Si(001)-(2×1) surface terminated with hydrogen except at the reaction site, band of the rock of CH3 bonded to Si (2 modes per cell) at the reacting site after the step SiH3CH3(g) → SiH3* + CH3* (at the two atoms of one dimer (bare Si and bare Si)), cell area 2.4 nm² by r2SCAN+rVV10 (remark: the product may have lower forms) -> lower end of the band's harmonic frequency range 780 1/cm, max. harmonic freq. in the band 784 1/cm